Computed values

formula; symmetry; system; theory; remark; result
tetragonal Os2PO5; I41/amd, tetragonal; -; GGA-PBEsol; -; density of states within about 0.4 eV of the Fermi level 0.109 states/eV per atom
Nb7Ni; R-3m; +0.5% uniaxial strain along [11-20]; GGA-PBEsol; -; "density of states within about 0.4 eV of the Fermi level 0.970 states/eV per atom; energy relative to the unstrained cell 0.215 meV/atom; uniaxial stress, positive in tension 0.706 GPa"
tetragonal MgHfRh4Zn2; P4/mmm, tetragonal; 100% unlike-species pairs, P4/mmm ordering; GGA-PBEsol; -; density of states within about 0.4 eV of the Fermi level 0.398 states/eV per atom
hexagonal MoC; P63/mmc, hexagonal; in the unit cell of MoN; BEEF-vdW; -; density of states within about 0.4 eV of the Fermi level 0.362 states/eV per atom
tetragonal Ba3Sc2O7; I4/mmm, tetragonal; -; r²SCAN; doubtful: the average over energy may be far from the value at the Fermi level itself, and can even change the other way; density of states within about 0.4 eV of the Fermi level 0.954 states/eV per atom
monoclinic BaZn2; C2/c, monoclinic; -; HSE; -; density of states within about 0.4 eV of the Fermi level 0.530 states/eV per atom
Y7Ni2TeSe; Imm2; -1% uniaxial strain along [001]; r²SCAN; doubtful: the average over energy may be far from the value at the Fermi level itself, and can even change the other way; density of states within about 0.4 eV of the Fermi level 0.837 states/eV per atom
monoclinic C6H8N2Te2; P21/c, monoclinic; at a pressure of 4.5 GPa; rev-vdW-DF2; -; density of states within about 0.4 eV of the Fermi level 0.093 states/eV per atom
monoclinic La2Co2PbGe3Si2; C2, monoclinic; -; vdW-DF-cx; -; density of states within about 0.4 eV of the Fermi level 0.399 states/eV per atom
rhombohedral Zr2WTi2C5; R-3m, rhombohedral; 0% unlike-species pairs, R-3m ordering; GGA-PBEsol; -; density of states within about 0.4 eV of the Fermi level 0.249 states/eV per atom
tetragonal Sc4TaNbCo6; I4/mmm, tetragonal; -; GGA-PBEsol; -; "density of states within about 0.4 eV of the Fermi level 0.848 states/eV per atom; spin polarisation near the Fermi level 7.31 %; shear modulus (Hill average) 57.38 GPa; Young's modulus (Hill average) 151.5 GPa; elastic constant C11 223.7 GPa; elastic constant C12 104.2 GPa"
orthorhombic Ir3Co; Imm2, orthorhombic; up-up-down spin configuration; LDA; -; "density of states within about 0.4 eV of the Fermi level 1.338 states/eV per atom; spin polarisation near the Fermi level 0.29 %; largest spin moment on one atom 1.210 μB; energy relative to the parallel start 34.60 meV per Co atom"
trigonal ordered Hf0.2Ti0.8Te2; P-3m1, trigonal; -; HSE06+D3(BJ); -; density of states within about 0.4 eV of the Fermi level 0.299 states/eV per atom
CaTi2O4; Cmcm; -; mBEEF; -; density of states within about 0.4 eV of the Fermi level 0.418 states/eV per atom
cubic CrIn12; Im-3, cubic; -; HSE12s; not the ground state; "density of states within about 0.4 eV of the Fermi level 0.409 states/eV per atom; spin polarisation near the Fermi level -5.16 %; largest spin moment on one atom 4.437 μB"
monoclinic Li3MgRh4Zn4; Cm, monoclinic; -; r²SCAN+SOC; -; density of states within about 0.4 eV of the Fermi level 0.413 states/eV per atom